Simulation summary

The (010) surface of Ca₂HfS₄ (Cmmm, orthorhombic) (S termination above 2 Ca, from the bulk band edges) was studied in r2SCAN, where its E_vac − E_VBM equals 5.40 eV.